Computed values

Formula & Symmetry & Method & Energy of formation [eV per atom] \\
\hline
ordered Ba₀.₂₅Sr₀.₅Ca₀.₂₅MgCoGe₂ & I4/mmm & MACE-MPA-0 (machine-learned potential) & -0.2 \\
TaSrB₄ & P6/mmm & DFT-PBEsol & -0.4 \\